{"formula": "TiCo2Ga", "sg": "Fm-3m", "case": "+3% (001) biaxial strain", "xc": "r2SCAN meta-GGA", "density [g/cc]": 7.801, "mean nearest-neighbor separation [Å]": 2.536, "smallest first-neighbour distance of cobalt [Å]": 2.536, "longest Co bond length in the first coordination shell [Å]": 2.536, "lattice strain Δd/d0 of the (001) planes [%]": -2.752}
{"formula": "NaAlSe2", "sg": "I-42d", "xc": "r2SCAN meta-GGA", "εs": 7.5}